First-principles data

## a-In-Zn-O (cation ratio In:Zn = 5:1), In atom (bonded to 5 O; 3.27 Å from the defect) at interstitial H (charge +1; as a hydroxyl; nearest metals In at 2.5 Å, In at 2.6 Å, In at 2.7 Å, In at 2.9 Å and In at 3.0 Å)
LAK on r²SCAN geometries results
remark: such values missed their lab check, which had only other elements; a learned potential made the glass
¹¹⁵In NQCC (C_Q): 360 MHz

## a-In-Zn-O (cation ratio In:Zn = 1:3), O atom (neighbours Zn at 1.90 Å (which has 4 O), Zn at 1.92 Å (3 O), Zn at 2.13 Å (5 O), Zn at 2.16 Å (5 O); 3.42 Å from the defect) at an O vacancy (charge +1; the missing O was bonded to 1 In and 3 Zn; nearest metals Zn at 1.8 Å, Zn at 2.0 Å, Zn at 2.4 Å, In at 2.6 Å and Zn at 3.1 Å)
r2SCAN results
remark: a learned potential made the glass; it may ionize in a larger cell; this form is never the stable one in HSE06
N_s↑ − N_s↓ in the atom's PAW sphere: 0.002 electrons
α minus β p-electron population in the atom's PAW sphere: 0.034 electrons

## symmetric tilt grain boundary on the (338) plane about the [11̄0] axis in MoSi₂ (C11b structure)
RPBE results
remark: not checked against measurements
separation energy: 2.61 J/m2

## low-density a-InGaZnO₄ model with ρ = 4.75 g·cm⁻³, H atom (neighbours Ga at 1.62 Å (which has 3 O), In at 2.13 Å (4 O); nearest O at 2.80 and 2.80 Å) at an O vacancy holding two H (charge +2; as one H on metal and a hydroxyl; the missing O was bonded to 2 In and 1 Ga; nearest metals Ga at 1.7 Å, In at 2.0 Å, In at 2.3 Å, In at 3.6 Å and Zn at 4.6 Å)
r2SCAN results
remark: such values missed their lab check, which had only other elements; a learned potential made the glass
²H NMR quadrupolar coupling parameter C_Q: 0.078 MHz
asymmetry parameter of the nuclear quadrupole interaction: 0.10

## stack of HfO2 on In-terminated InAs(001), interface 1, the upper cation-terminated (001) face of InAs against HfO2
r2SCAN results
remark: one small model of the interface; the same calculation in HSE06 missed its lab check
VBO, InAs relative to a-HfO₂, E_v(InAs) − E_v(a-HfO₂): 1.93 eV
conduction band offset (CBO) of amorphous HfO₂ relative to InAs, positive if the amorphous HfO₂ CBM is higher: 2.53 eV

## clean TiN(100) surface, C atom (bonded to N and 2 C; 4.2 Å above the adsorbate-free surface's top heavy atom) of intact adsorbed benzotriazole, coverage 0.86 × 10¹⁴ cm⁻²
r²SCAN+rVV10 results
C–N bond length: 1.36 Å
d_min(C–C): 1.39 Å
length of the longest carbon–carbon bond: 1.41 Å

## OSG (SiCOH) with a Si-CH₂-Si to Si-O-Si ratio of 1:3 (Si₃₂C₁₆O₄₈H₃₂ cell), reaction Si-O + HCl → Si-Cl + H-O of one molecule with one Si-O bond, at one 1.63 Å bond picked for a low product, with the attacked Si bonded to 3 O and 1 C, and the leaving O to 2 Si at an angle of 148° to the bond, with the molecule beside it, before it reacts
r²SCAN+rVV10 results
remark: the glass is a bond-switching model
Bader charge on the attacked Si atom: 3.15 e
Bader charge of the leaving oxygen: -1.65 e
Bader charge of the molecule-derived Cl: -0.34 e
net atomic charge of the transferred H from Bader analysis: 0.34 e

## gaseous AlF2Cl, name: chlorodifluoroaluminium
binary-encounter-Bethe (BEB) theory on Hartree-Fock orbitals with an ωB97M-V threshold results
remark: not checked against measurements
electron-impact TICS at 15 eV: 0.295 Å²
electron-impact TICS at 20 eV: 1.48 Å²
electron-impact TICS at 30 eV: 3.75 Å²
electron-impact TICS at 50 eV: 5.91 Å²
electron-impact TICS at 70 eV: 6.61 Å²
electron-impact TICS at 100 eV: 6.74 Å²

## rhodium (111) surface with adsorbed BH, 1.01 nm² of surface per periodic cell
optB88-vdW//rev-vdW-DF2 results
mean formation energy per adsorbate at 15.9 per nm², against BH₃(g) and H₂(g): -1.74 eV
mean formation energy per adsorbate at 17.9 per nm², against BH₃(g) and H₂(g): -1.53 eV
mean formation energy per adsorbate at 19.9 per nm², against BH₃(g) and H₂(g): -1.40 eV
mean formation energy per adsorbate at 23.8 per nm², against BH₃(g) and H₂(g): -1.08 eV

## gas-phase dissociative electron attachment e⁻ + BH2(NHMe) → BH2 + NHMe⁻
r²SCAN-D4//ωB97X-D3(BJ) results
remark: not checked against measurements
thermochemical onset at 0 K: 5.30 eV

## amorphous oxide with a metal composition of In:Ga:Zn = 1:4:1, O atom (bonded to 1 In, 2 Ga and 1 Zn at 2.00 to 2.25 Å), defect-free, melt-quenched sample 2
LAK on r²SCAN geometries results
remark: such values missed their lab check; a learned potential made the glass
C_Q(¹⁷O): -3.98 MHz

## H2S adsorbed on bare Ge(100), with buckled dimers (p(2×2)), coverage 0.78 per nm², intact
RPA@PBEsol//r²SCAN+rVV10 results
remark: this method missed its lab check
electronic adsorption energy ΔE_ads, exothermic negative: -0.58 eV

## solid ScF₃ in Pm-3m, etch reaction ScF3(s) + HBr(g) → ScF2Br(g) + HF(g)
ωB97M-V//r²SCAN+rVV10 results
remark: only r2SCAN+rVV10 has a lab check's verdict
energy change of the overall reaction per etched atom: 3.86 eV

## the reaction SiH3Br* → SiH3* + Br* on W(110)
optB88-vdW//rev-vdW-DF2 results
remark: not checked against measurements
Δ_rE for separately adsorbed species: -1.03 eV

## surface reaction CH₂C(ads) + O(ads) → CHC(ads) + OH(ads) on Mo(111)
rev-vdW-DF2 results
transition-state C–H bond length for the bond being broken: 1.38 Å
TS H···O distance (bond formation): 1.34 Å
ν‡ (magnitude of the imaginary frequency, fixed slab): 1394 1/cm
net atomic Bader charges summed over the adsorbate in the transition state: -2.23 e
ZPE difference between transition state and initial state: -0.15 eV

## vacuum-separated HfO₂ (010) slab containing 6 cation planes and constructed from the non-centrosymmetric orthorhombic structure (space group Pca2_1), polar along c, each face carrying 2 NH in place of 2 O per 26 Å²
PBEsol on r²SCAN+rVV10 geometries results
remark: not checked against measurements; sensitive to the arrangement of H
absolute electrostatic potential energy difference between the vacuum regions on either side of the slab: 0.01 eV

## reaction [NiCl2]2(g) + 8 SiHCl3(g) → Ni2Si(s) + 7 SiCl4(g) + 4 H2(g)
RPBE//rev-vdW-DF2 results
remark: this method missed its lab check, putting depositions too far uphill
reaction energy from total electronic energies: -4.93 eV
free energy of reaction, ΔG_r, at 200 °C and a partial pressure of 1 bar for each gas: -5.08 eV
free energy of reaction, ΔG_r, at 300 °C and a partial pressure of 1 bar for each gas: -5.08 eV
free energy of reaction, ΔG_r, at 400 °C and a partial pressure of 1 bar for each gas: -5.08 eV

## α-cristobalite SiO₂(101) with 4.9 single Si-OH groups per nm², reaction O-Hf(C5H5)(NMe2)2* + NH3 → O-Hf(NH2)(NMe2)2* + CpH (co-reactant's ligand exchange; following O-H* + HfCp(NMe2)3 → O-Hf(C5H5)(NMe2)2* + HNMe2; the grafted Hf is bonded to one O of the surface), cell cross-section 1.63 nm² parallel to the surface
r²SCAN+rVV10 results
d(H–C) at the TS (bond formed): 1.32 Å
d(Hf–N) at the TS (bond formed): 2.15 Å
TS bond length of the N–H bond that is cleaved: 1.43 Å
TS bond length r(Hf–C), shortest of 5 bonds broken in the reaction: 4.05 Å
length of the longest of 5 scissile Hf–C bonds in the TS geometry: 4.35 Å
lower bound on the imaginary mode frequency at the first-order saddle point: 876 1/cm

## amorphous Ta₂O₅ with 4.7×10¹⁴ OH/cm², reaction O-H* + HfCl4 → O-HfCl3* + HCl at a full inhibitor layer of bis(dimethylamino)dimethylsilane (bound by SiMe2(NMe2)2 + H* → SiC4H12N* + C2H7N; 3.1 per nm²), cell footprint 1.27 nm²
r²SCAN+rVV10 results
remark: an unconfirmed saddle; one patch of a glass that a learned potential made; the slab has a lower form
Bader net atomic charge of the reacting O at the saddle point: -1.29 e
Bader net atomic charge of the reacting H at the saddle point: 0.46 e
Bader net atomic charge of the reacting Hf at the saddle point: 2.51 e
Bader net atomic charge of the reacting Cl at the saddle point: -0.49 e

## the reaction acac* → CH3CCHC(CH3)O* + O* on Al/Co-terminated CoAl(110), acac: acetylacetonate
rev-vdW-DF2 results
remark: not checked against measurements
Δ_rE for separately adsorbed species: -0.28 eV

## β polymorph of Ga₂O₃ (C2/m) with 9.5×10²⁰ tantalum atoms per cm³ in place of 2.5% of its gallium atoms, neutral dopant in a periodic supercell, site coordinated by 6 O, undoped r2SCAN lattice parameters, without SOC
LAK on r²SCAN geometries results
remark: the same calculation in HSE06 missed its lab check
Fermi level position with respect to the valence band edge (E_F − E_v): 4.328 eV
upward shift of the absorption onset energy: 1.085 eV
m*_e,opt: 0.436 m_e
ħω_p: 1.73 eV

## YAl3N4 in Cm, Ga on Y's site, an ordered alloy
r2SCAN results
nearest-neighbor Ga-N distance (charge state +2): 1.87 Å
Δr(Ga) from the lattice site, q = +2: 0.43 Å
nearest-neighbor Ga-N distance (charge state +1): 1.93 Å
Δr(Ga) from the lattice site, q = +1: 0.15 Å
nearest-neighbor Ga-N distance (charge state 0): 1.92 Å
Δr(Ga) from the lattice site, q = 0: 0.04 Å

## the aqueous cleavage of the Si-H bond of Si(OH)2F-H by water, 3 further explicit waters, in pure water, associative path
LC-ωPBE-D3(BJ)/SMD//B3LYP-D4 results
remark: this method missed its lab check; the change with temperature is unreliable
log10 k (Eyring, per bond, k in s⁻¹, 80 °C, pure water): -1.2
log10 k (Eyring, per bond, k in s⁻¹, 160 °C, pure water): -0.2

## Se(SiH₃)⁺ + SiH₃ + 2e⁻ channel in electron ionization of gas-phase Se(SiH₃)₂
CCSD(T)//ωB97X-D3(BJ) results
remark: not checked against measurements
thermochemical onset at 0 K: 12.34 eV

## Ge + Sb system (two neutral atoms in free space), lowest-lying state found, central collision (b = 0), energy in the centre-of-mass frame
scalar-relativistic r²SCAN results
remark: not checked against measurements
distance of closest approach r_0 at E = 1000 eV: 0.652 Å
distance of closest approach r_0 at E = 3000 eV: 0.4644 Å

## wurtzite AlN with Zn on 16.7% of the cation sites and Hf on 16.7% of the cation sites, (0001) film at +2% biaxial strain, one quasi-random Al32Zn8Hf8N48 cell
r²SCAN+rVV10 results
remark: not checked against measurements
a: 3.278 Å
unit-cell parameter c: 4.954 Å

## the gas-phase dissociative electron attachment e⁻ + InMe(NH3) → In(NH3)⁻ (as loosely held pieces) + CH3
PBE0-D3(BJ)//ωB97X-D3(BJ) results
remark: not checked against measurements
thermochemical onset at 0 K: 1.94 eV

## gas-phase dissociative ionization e⁻ + AlMe(iPr) → Al(iPr) + CH3⁺ + 2 e⁻
ωB97M-V//ωB97X-D3(BJ) results
remark: not checked against measurements
thermochemical onset at 0 K: 11.54 eV

## GaN(10-10), with one F on each top Ga and one H on each top N
r²SCAN ΔSCF on r²SCAN+rVV10 geometries results
remark: its lab check passed, but had no case like this
binding energy E_b of the 1s level of interior nitrogen approximately 6 Å deep (with respect to the vacuum level, aligned to one measured peak): 403.72 eV

## Ru in P6₃/mmc, Pᵢ
RPBE + defect scattering theory results
Δρ_0,avg/c in the dilute limit: 7.31 μΩ cm per at.%

## gas-phase ion-pair formation e⁻ + ZnMe(NiPr2) → ZnMe⁻ + NiPr2⁺ (rearranged) + e⁻
r²SCAN-D4//ωB97X-D3(BJ) results
remark: not checked against measurements
thermochemical onset at 0 K: 7.45 eV

## the gas-phase dissociation SnH2Et2 → SnH2Et + C2H5
PBE0-D3(BJ)//ωB97X-D3(BJ) results
remark: not checked against measurements
0 K bond dissociation energy: 2.62 eV